compound  space group  functional  bulk modulus [GPa]
Ti₁₆NiSi₃₁  C2  DFT (r2SCAN)  147
Zr₄Cd₂O  C2/m  DFT (r2SCAN)  114